r2SCAN meta-GGA predicts that low-density a-InGaZnO₄ (4.75 g/cm³) with interstitial H (charge +1, hydroxyl O bonded to In at 2.24, 2.25 and 2.25 Å, next O at 2.0 Å from H) (remark: a learned potential made the glass; this method's wavenumbers just missed their lab check) has a harmonic O-H stretch wavenumber of 3529 cm-1, a O-H bond length of 0.977 Å and a Bader charge of H of 0.62 e.